compound; functional; remark; segregation energy relative to the same defect in bulk MoSi2 (negative = favourable) [eV]
diffusion of the pair of substitutional Zn and a vacancy on Si sites along the (211) twin boundary in C11b MoSi2; GGA-PBEsol; "not checked against measurements; may be too low, as the bulk's cell is small"; -2.22